Crystal  Space group  Case  Theory  Remark  Formation enthalpy [eV]
Sn4Ge3  P1  neutral Ge vacancy (site 1 of 6), 28-atom cell, Sn-rich  GGA-PBEsol  doubtful: a label or description may not fit the structure that was computed  1.13
PtNi3Al4  I4/mmm, tetragonal  neutral antisite Al on the Pt sublattice, 32-atom supercell, elemental reference states  PET-OMAD-S (machine-learned potential)  -  2.37
InGa5AlSb7  Cm, monoclinic  neutral Sb vacancy (site 6 of 7), 28-atom supercell, elemental reference states  GGA-PBEsol  -  2.61
Pd3Ag2Al  C2/m, monoclinic  neutral Ag vacancy (site 2 of 3), 36-atom supercell, elemental reference states  HSE  doubtful: it includes the strain energy of another functional's geometry  0.27
Si11C3  Cm, monoclinic  neutral Si vacancy (site 6 of 11), carbon-rich, 42 atoms/cell  r²SCAN  doubtful: a label or description may not fit the structure that was computed  1.55
Pb3CdSn3Te7  P1, triclinic  neutral antisite Te on the Pb sublattice (site 2 of 3), 28-atom supercell, elemental reference states  HSE  doubtful: it includes the strain energy of another functional's geometry  1.49
GeSi5  R3  neutral Ge-on-Si antisite (site 6 of 6), 48-atom cell, Si-rich  GGA-PBEsol  -  -0.07
Pd3AgZn  C2/m, monoclinic  neutral antisite Ag on the Zn sublattice, 30-atom supercell, elemental reference states  SevenNet-l3i5 (machine-learned potential)  -  1.41
ScHf3Zn8  P3m1, trigonal  neutral Hf vacancy (next to 4 Hf and 12 Zn), 36-atom supercell, elemental reference states  r2SCAN+SOC  doubtful: it includes the strain energy of another functional's geometry  1.83
NaAu3HfTe4  P-43m  neutral Na vacancy, 36-atom cell, from the pure elements  GAM  -  1.03
Y6SiAs2Se3  C2/m  neutral Se vacancy (site 2 of 2), 36-atom cell, from the pure elements  LDA  doubtful: it includes the strain energy of another functional's geometry  4.66
InGaAl2Sb4  P-42m  neutral Sb vacancy, 32-atom cell, from the pure elements  GGA-PBEsol  -  0.62
NbNi2Te2Se  P-1  neutral Ni-on-Se antisite, 36-atom cell, from the pure elements  HSE  doubtful: it includes the strain energy of another functional's geometry  3.20
La12AgAl3  P4/mmm  neutral La vacancy (site 4 of 5), 32-atom cell, from the pure elements  PET-OMat-S (machine-learned potential)  doubtful: the cell's symmetry or starting geometry may have kept it from a lower structure  0.71
In5Al3As8  P222  neutral Al-on-In antisite (site 3 of 4), 32-atom cell, from the pure elements  r²SCAN  -  -0.49
InSb5Te9  P3m1, trigonal  neutral Te vacancy (site 4 of 9), 45-atom supercell, elemental reference states  PET-MAD-S 1.6 (machine-learned potential)  doubtful: it includes the strain energy of another functional's geometry  1.48
V6WSi  Pm-3, cubic  neutral Si vacancy, 32-atom supercell, elemental reference states  r2SCAN+SOC  -  5.32
AuAlS2  P42/m, tetragonal  neutral S vacancy, 32-atom supercell, elemental reference states  HSE  doubtful: it includes the strain energy of another functional's geometry  2.13
Zr4Nb2C3N3  C2/m, monoclinic  neutral antisite C on the N sublattice (site 1 of 2), 36-atom supercell, elemental reference states  r2SCAN+rVV10  doubtful: it includes the strain energy of another functional's geometry  1.91
Mg14YSn  Amm2, orthorhombic  neutral C interstitial, 32-atom supercell, elemental reference states  optB88-vdW  doubtful: it includes the strain energy of another functional's geometry  0.08
TiNb2Sn  P42/mmc  neutral Sn-on-Nb antisite, 32-atom cell, from the pure elements  r²SCAN  -  0.25
Ca2Ag5Zn2  P4/mmm, tetragonal  neutral Ca self-interstitial, 36-atom supercell, elemental reference states  HSE  doubtful: it includes the strain energy of another functional's geometry  1.91
SrPbSe2  R-3m, rhombohedral  neutral Cu interstitial, 28-atom supercell, elemental reference states  AM05  doubtful: it includes the strain energy of another functional's geometry  2.21
Sc4AsBi3  Cmmm  neutral Bi vacancy (site 2 of 2), 32-atom cell, from the pure elements  PET-OMAD-S (machine-learned potential)  -  2.69